DFT results

1. amorphous SiO2 with 4.1 OH/nm², reaction Mo(CO)6 → Mo(CO)5* + CO at a full inhibitor layer of CF3COOH (bound by CF3COOH + OH* → C2O2F3* + H2O; 3.4 per nm²), slab cell with a surface area of 1.45 nm²: r²SCAN+rVV10 (remark: not checked against measurements; one patch of a glass that a learned potential made; the slab has a lower form) reaction energy to the adsorbed products, relative to the separated reactants 0.85 eV, E(separated products) − E(separated reactants) 1.02 eV
2. otherwise H-covered Si(110), band of the Si-H stretch of SiH bonded to three Si (3 modes per cell) at the reacting site before the step SiHCl3(g) → SiCl3* + H* (at two bonded surface atoms (bare Si and bare Si)), 1.3 nm² cell: rev-vdW-DF2 intensity-weighted band centre (harmonic) 2061 cm^-1
3. the reaction Cu(P(CH3)3)* → Cu* + P(CH3)3* on Al-terminated θ-CuAl2(001): harmonic transition-state theory on RPBE//rev-vdW-DF2 (remark: the surface itself rearranges) log₁₀(k_−1/s⁻¹), reverse step, per site with θ = 1 for each reacting adsorbate, T = 300 °C 10.6
4. fluorinated β-Ga2O3(010), with 11.6 F per nm², reaction GaBr3* → Ga vacancy + GaBr3(g) at a top Ga atom (originally bonded to 3 F and 2 O), 1.37 nm² cell: rev-vdW-DF2//r²SCAN+rVV10 (remark: not checked against measurements; a state may be metastable; the surface is metastable, as it has a lower form) etch product desorption energy 3.02 eV
5. F_O defect in amorphous InGaZnO4 with a low mass density of 5.53 g cm⁻³, O site, original bond lengths 1.96 Å (Zn), 2.05 Å (In), 2.07 Å (In), Fermi energy at the CBM, relative to ½F2 and ½O2: DFT (r2SCAN) (remark: a learned potential made the glass; not checked against measurements; one site in one model; the ion has left its site, so it's more like an interstitial near a neutral vacancy) E_form, charge state -1 -0.39 eV
6. zinc-blende BN, N monovacancy (VN), charge +2, spin 1/2, about Td symmetry, nucleus: N with 4 B at 1.49 to 1.61 Å, 1.49 Å from the atom with the most spin, mean of 12 alike: hybrid DFT (HSE06) nitrogen-14 hyperfine interaction tensor eigenvalue closest to zero -1.11 MHz, nitrogen-14 hyperfine interaction tensor eigenvalue with the middle absolute value -1.28 MHz, principal ¹⁴N hyperfine coupling constant of largest magnitude 1.65 MHz, core contribution to A_iso(¹⁴N) -0.55 MHz
7. diamond (C), S substitutional (SC), charge state +2: DFT (PBEsol) (remark: from a small supercell, whose images affect the defect strongly) isotropic on-site force constant of S 47.1 eV/Å²
8. Ru (0001), bare, reaction RuCp2 → C10H9Ru* + H* (by C-H scission; RuCp2 = bis(cyclopentadienyl)ruthenium) at a full inhibitor layer of acetic acid (bound by AcOH → C2H3O2* + ½ H2; 7.6 per nm²), less one molecule per cell,, A = 1.57 nm², P = 10 Pa: transition-state theory on rev-vdW-DF2//r²SCAN+rVV10 (remark: not checked against measurements; assumes that the H is carried off; with estimated vibrations) log10 of the net turnover frequency in s⁻¹ at 150 °C, neglecting competing reactions -29.1, log10 of the net turnover frequency in s⁻¹ at 250 °C, neglecting competing reactions -23.7, log10 of the net turnover frequency in s⁻¹ at 350 °C, neglecting competing reactions -19.9
9. LaAlO3 (perovskite), I4/mcm phase, (001) film, biaxial strain of -3%: r²SCAN+rVV10 (remark: not checked against measurements) energy cost of straining the stress-free cell 116.7 meV per formula unit, average biaxial stress (+ tensile, − compressive) -12.7 GPa
10. H adatom on Mo(321) precovered with 5.4 SiCl per nm², lateral cell area: 1.11 nm²: RPBE//rev-vdW-DF2 (remark: the same calculation in rev-vdW-DF2 missed its lab check on clean surfaces; an adsorbed state may be short-lived; the layer is metastable) formation energy relative to H2(g) -0.46 eV, ΔΔE_ads vs. clean surface (positive = weaker binding) 0.23 eV
11. V_O with 2 added F near the a-Al2O3/a-InGaZn4O7 interface, d_int = 0.7 Å (in a-Al2O3, from interface #1): hybrid DFT (HSE06) (remark: one site in one model; shallow levels aren't counted) stable charge state across the a-InGaZn4O7 band gap 0.00 e
12. polar orthorhombic ZrO2 containing Ge on 12.5% of the cation sites in a planar arrangement, adjacent cation planes normal to the a axis being filled in turn, σ = 0, Zr28Ge4O64 cell, lowest unconstrained +P → −P path found for 32 f.u.: DFT (PBEsol) (remark: not checked against measurements) activation barrier for ferroelectric switching 13.7 meV per formula unit
13. gaseous triethylarsine (AsEt3), C atom (bonded to 3 H and C; one of 3 alike), isolated molecular species: HSE06 ΔSCF on r²SCAN+rVV10 geometries (remark: its lab check passed, but lacked some of these elements) carbon 1s ionisation energy referred to the vacuum level and calibrated against one measured line 290.47 eV, carbon 1s core-electron binding energy shift (ΔCEBE) from C bonded to 4 H in gaseous CH4 -0.37 eV
14. NH3 adsorbed on NH-precovered Rh(111) with 6.0 NH per nm², lateral cell area: 1.01 nm²: RPBE//rev-vdW-DF2 (remark: the same calculation in rev-vdW-DF2 missed its lab check on clean surfaces) surface binding energy of the adsorbate, E_b (negative if bound) -0.05 eV, ΔΔE_ads vs. clean surface (positive = weaker binding) 0.54 eV
15. interstitial H in a stack of amorphous Al2O3 sandwiched between W(110) electrodes, with an excess of 6.2 O per nm², 8.6 Å from the electrode surface plane at interface 1, inside amorphous Al2O3, 8.8×10¹³ cm⁻²: DFT (r2SCAN) (remark: one site in one model) defect charge state with E_F aligned to the electrode Fermi level -1 e, electrons donated by the defect to the electrode (Bader) -0.47, Bader charge of the H atom -0.77 e, nearest-neighbour distance of the H atom (H–Al) 1.6 Å
16. Ti2N (P42/mnm), H trapped at a vacancy of N, H next to 6 Ti, including the vacancy's formation, H taken from H2 gas, removed N referred to the pure element: PBEsol on rescaled r²SCAN geometries (remark: not checked against measurements) dissolution energy neglecting zero-point vibrations 3.70 eV, energy of solution corrected for zero-point vibrations using r2SCAN frequencies 3.74 eV
17. wurtzite Ga0.75Sc0.25N with B on 8.33% of the cation sites, stress-free, one quasi-random Ga32Sc12B4N48 cell, uniform polarization reversal through the layered hexagonal structure: r²SCAN+rVV10 (remark: not checked against measurements) activation barrier for ferroelectric switching 252.7 meV per formula unit, E_reversed − E_initial (dopants fixed in place) 5.4 meV per formula unit
18. aqueous Zr-O scission with H2SO4 as the etching species (Zr(OH)3-OZr(OH)3 cluster for ZrO2), +3 explicit H2O, 1 M etchant in already associated form, alternative to the lowest route found, entering ligand binds the metal first: r²SCAN-D4/SMD//B3LYP-D4 (remark: this method missed its lab check; the metal has fewer neighbors than in many solids, so may react far more easily than its film; the metal may hold too few waters; ωB97M-V's barriers on metals are below measured ones; forms with a further bridge, which can be much lower, were left out) overall free-energy barrier ΔG‡ (25 °C, largest climb from the reactants or any earlier minimum) 50.3 kJ mol⁻¹
19. P21/c-phase ZrO2 doped with calcium (3.12% of cations), with oxygen vacancies on 1.56% of oxygen sites for charge compensation and on another 1.56% without compensation, σ = 0, single SQS configuration, Zr31CaO62: hybrid DFT (HSE06) (remark: not checked against measurements) pseudocubic lattice parameter, shortest axis 5.158 Å, intermediate pseudocubic lattice parameter 5.199 Å, longest cell edge in the pseudocubic setting 5.327 Å
20. gas-phase abstraction from PtCl2(CO)2 by SiCl3 to form PtCl(CO)2 and SiCl4: transition-state theory with Eckart tunneling on ωB97M-V//ωB97X-D3(BJ) (remark: not checked against measurements; overstated, as the saddle lies below the reactants; strong spin-orbit coupling is left out) log10 P_rxn (per collision, T = 100 °C, high-pressure limit) 0.0, log10 P_rxn (per collision, T = 200 °C, high-pressure limit) -0.1, log10 P_rxn (per collision, T = 300 °C, high-pressure limit) -0.7, log10 P_rxn (per collision, T = 400 °C, high-pressure limit) -1.4
21. CH3C(CH2)NC(CH3)NCCH3 adsorbate on Ni-terminated δ-Ni2Si(100) (lattice axes b < a < c): r²SCAN+rVV10//rev-vdW-DF2 (remark: the same calculation in rev-vdW-DF2 missed its lab check) ΔE_form with CH4, NH3 and H2 gases as the energy reference 7.22 eV
22. antisite Al (Ta site, 4.0 Å deep) in Al-terminated Al3Ta(110): rev-vdW-DF2 vertical position of Al above the clean surface's outermost atoms -3.27 Å, Al displacement from the ideal lattice site 0.70 Å, distance d(Al–Al) to the nearest Al 2.70 Å, net Bader charge of Al -0.12 e, maximum host-atom displacement 0.52 Å
23. Al(Me-amd)Cl adsorbed on Al/Co-terminated CoAl(110), Me-amd: N,N'-dimethylacetamidinate: rev-vdW-DF2 (remark: this method missed its lab check) formation energy E_f with respect to solid aluminum and gaseous CH4, NH3, HCl and H2 0.28 eV
24. SiH3N(C(CH3)(NCH3))(CH3) adsorbed on Co/Si-terminated CoSi(100): RPBE//rev-vdW-DF2 (remark: the same calculation in rev-vdW-DF2 missed its lab check; some starts fell apart, so it may be short-lived) surface binding energy of the adsorbate, E_b (negative if bound) -1.03 eV, E_form using CH4, NH3, SiH4 and H2 gases as references 4.24 eV